Simulation summary

According to DFT-PBEsol, tetragonal PdNiIn4 [P4/mmm] (at the lattice parameters of PdAuIn4) has a calculated energy gap of 0.00 eV.